Computed values

1. LaSO in Cmce, no. 64, under uniaxial strain of +1.5% in the [100] direction, other dimensions fixed: r2SCAN (remark: doubtful) hole mass (harmonic mean over directions) 0.877 m_e
2. ordered Ga0.8Al0.2P in Imm2, no. 44: PBE hole mass (harmonic mean over directions) 0.230 m_e
3. tetragonal SrTiO3 in I4/mcm, -2% biaxial strain in the (001) plane: GLLB-SC (remark: doubtful) hole mass (harmonic mean over directions) 2.061 m_e
4. GeSi2O6 in C222, no. 21, biaxially strained by -1% in the (100) plane: optB88-vdW (remark: doubtful) hole mass (harmonic mean over directions) 2.829 m_e